Crystal; Symmetry; Case; Method; Remark; Result
Ru(0001) surface with a 1/4 ML p(2×2) oxygen adlayer in hcp hollow sites; -; "Br atom (bonded to Ti, and to 2 Ru of the surface; Br-Ti 2.86 Å, Br-surface Ru 2.61 to 2.62 Å) of intact adsorbed TiBr4, θ = 0.99 nm⁻²"; RPBE ΔSCF on r²SCAN+rVV10 geometries; "its lab check passed, but had no case like this; partly dissociated, with a bond stretched by over 18%; at best metastable, as a reacted form is lower; a bond of the surface opens"; core-level Br 3d5/2 binding energy (from the Fermi level, calibrated to one measured line) 69.06 eV
NV2; No. 162; O interstitial, energetically preferred site, O with 6 V and 2 N neighbors; r²SCAN; rough, from a coarse k-mesh; relaxation volume 4.3 Å³
fluorine-terminated silicon (111) with one fluorine atom on each outermost silicon atom; -; "Zr atom (in Cl3Zr; bonded to 3 Cl, and to 2 F of the surface) of reacted ZrCl4 (split into Cl3FZr (with F from the slab, on F) and Cl (on Si)), θ = 0.87 nm⁻²"; PBEsol ΔSCF on r²SCAN+rVV10 geometries; "its lab check passed, but had no case like this; an idealized termination; its calibration, in a metal, may not carry over; other products may be lower; less sure, as electrons probably drifted into a level that the hole pulls down; less sure for a transition metal in a compound"; core-level Zr 3d5/2 binding energy (from the vacuum level of the adsorbate-free surface, calibrated to one measured line) 188.33 eV
amorphous indium zinc oxide with an atomic In:Zn ratio of 1:2; -; O atom (bonded to 1 In and 3 Zn at 1.91 to 2.26 Å), defect-free, melt-quenched sample 5; r²SCAN; "such values missed their lab check; a learned potential made the glass"; "quadrupole coupling C_Q of ¹⁷O -1.51 MHz; field-gradient asymmetry η 0.02"
monoclinic HfO2; P21/c; Sn on Hf's site next to Ta on Hf's site, net spin 0 μB at charge +1 and 1 μB at charge 0, in a metastable form at charge 0; HISS; "one charge is never the lowest (negative U); such values missed their lab check"; "relaxation energy (charge +1, from the geometry of charge 0) 0.99 eV; Huang Rhys factor (charge +1, from the geometry of charge 0) 19; effective phonon energy (charge +1, along the +1/0 configuration coordinate) 45 meV; relaxation energy (charge 0, from the geometry of charge +1) 0.98 eV; Huang Rhys factor (charge 0, from the geometry of charge +1) 19; effective phonon energy (charge 0, along the +1/0 configuration coordinate) 44 meV"
gaseous Mg(OH)(dmap)⁺; -; doublet, rearranged, cation of: (1-dimethylamino-2-propoxo)(hydroxo)magnesium; ωB97X-D3(BJ); -; "Hirshfeld charge on the Mg atom 0.83 e; Hirshfeld spin population on the Mg atom 0.00"
a free-standing (0001) film of 6 cation layers cut from hexagonal (P-3m1) La2O3; -; indexed on a 3.9 × 3.9 × 6.1 Å cell, 2×2 cell, bare, doped with 2 N for O and 1 O vacancy per 53 Å² cell, dopants in the middle layers; LDA on r²SCAN+rVV10 geometries; not checked against measurements; "solution energy (taking up NH3 and giving off H2O) 3.915 eV per N; magnitude of the change on doping in the vacuum-level step 0.41 eV"
HfO2:N in the monoclinic P21/c phase, N on 3.12% of the anion sublattice, compensating V_O on 1.56% of sites; -; coherent with the polar phase's (111) plane at +2% biaxial strain, in its own energetically preferred orientation, Hf32O61N2 simulation cell; HSE06 on r²SCAN+rVV10 geometries; not checked against measurements; energy relative to the polar Pca21 film -7.1 meV per formula unit
elementary step Si3H8* → SiH3SiH2SiH2* + H* on NiSi(111) (Ni/Si termination, CH2CHCH2 precoverage 1.7 nm⁻²); -; surface cell area 1.16 nm²; harmonic transition-state theory on r²SCAN+rVV10//rev-vdW-DF2; "the same calculation in rev-vdW-DF2 missed its lab check on clean surfaces' barriers; the saddle has no imaginary mode on a rigid slab; the saddle is mainly another motion than the bond's breaking"; "log10 of the forward rate constant in s⁻¹ (200 °C) 11.4; log10 of the forward rate constant in s⁻¹ (300 °C) 11.5; log10 of the forward rate constant in s⁻¹ (400 °C) 11.6; log10 of the backward rate constant in s⁻¹ (300 °C, per site at unit coverages) -0.1"
wurtzite GaN; P63mc; Li on Ga's site next to P on N's site, charge -2, C3v symmetry, local vibrational mode: the 4th highest of 7, mostly of atoms other than the defect's Li, in a phonon gap; r²SCAN; -; "share of the mode's kinetic energy (on an N 1.99 Å from the defect's Li, the highest in share of 3 such) 0.26; share of the mode's kinetic energy (on an N 1.99 Å from the defect's Li, the 2nd highest in share of 3 such) 0.22; share of the mode's kinetic energy (on an N 1.99 Å from the defect's Li, the 3rd highest in share of 3 such) 0.21; share of the mode's kinetic energy (on a P 2.22 Å from the defect's Li) 0.07"
*MoF6 → *MoF5 + *F on Mo(110) predosed with aluminum to 14.3 atoms nm⁻²; -; surface cell area 1.12 nm²; r²SCAN+rVV10//rev-vdW-DF2; "the same calculation in rev-vdW-DF2 missed its lab check on clean surfaces' barriers; the saddle is mainly another motion than the bond's breaking"; energy of the transition state relative to the gas-phase reactant -4.13 eV
an extra Ti atom in amorphous ZrB2; -; relaxed from the largest voids, mean over sites; RPBE on r²SCAN geometries; "not checked against measurements; a learned potential made the glass"; solution energy (against bulk Ti) 0.01 eV
aqueous SiH(SiH3)F-H + OH⁻ reaction (Si-H cleavage, Si cluster model); -; plus 3 explicit H2O, etchant conc. 1 M, proceeding associatively; r²SCAN-D4/SMD//B3LYP-D4; "this method missed its lab check; another path, with a much lower barrier, may be taken instead; rough, as its top isn't a saddle"; "Gibbs energy barrier at 25 °C (largest rise from the reactants or any minimum reached first) 30.2 kJ/mol; log10 of the Eyring rate per bond in s⁻¹ (25 °C, 1 mol/L of etchant) 7.5"
WSSe bilayer in the midpoint stacking of AbA BcB and AbA CaC, layers S-W-Se (lower) and Se-W-S (upper) counted from the bottom; -; at 4 GPa vertical pressure, sites listed from the bottom up, capitals for anions; rev-vdW-DF2; "not checked against measurements; sensitive to the choice of valence shells"; "energy (enthalpy) relative to AbA BcB stacking 37.91 meV per unit cell; interlayer spacing between the facing atomic planes 2.994 Å"
ordered Mg0.25Zn0.75Se; No. 215; Fe interstitial, atomically ordered alloy; r²SCAN with HSE06 band edges; "a lower state may be missing; such peaks were too low in GaN"; emission peak if radiative (electron capture at charge +2) 1.15 eV
cubic O3Y2; No. 206; defect pair of Y-site Si and O-site N, charge -1, spin 1/2, on the Y site with 6 O at a mean 2.28 Å, about C1 symmetry, nucleus: O with 4 Y at 2.22 to 2.38 Å, 2.38 Å from the atom with the most spin; r²SCAN on HSE06 geometries; "this charge is never the stable one; in a test radical the isotropic part was over 25% off the all-electron value"; "isotropic ¹⁷O hyperfine coupling a -19.2 MHz; axial ¹⁷O hyperfine coupling b (A∥ = a + 2b) -3.45 MHz"